Calculated properties

## NiO (R-3m), -1.5% uniaxial strain along [11-20]
WC+U results
maximum spin magnetic moment on a single atom: 1.728 μ_B
observed: unstrained NiO (NaCl type, rhombohedrally distorted, R-3m): ordered moment = 1.8 μB (for Ni)

## Co3Si (cobalt silicide) (No. 221)
LDA results
mean atomic volume: 9.9 A^3/atom